[DFT-r2SCAN] orthorhombic Sc7GeS5 (space group Cmcm): K0 = 100 GPa